First-principles data

Ba3SnS4 in Pmm2, at 2 GPa; r²SCAN; computed minimum direct energy gap 1.223 eV
Ca4SeTe3 in Cmmm; r²SCAN; V/N 30.9 Å3/atom
Al2TeSe4 in I4/m, +2% (001) biaxial strain, out-of-plane dimension fixed; r²SCAN; ⟨dNN⟩ 2.476 Å; smallest first-neighbour distance of tellurium 2.847 Å; longest Te–X distance (X = first-shell neighbor) 2.847 Å
intermetallic IrIn6 in P4/mmm, (110) in-plane biaxial strain of +1.5%; HSE; strain energy 2.625 meV atom⁻¹; half-trace of the in-plane stress tensor (compression negative) 0.942 GPa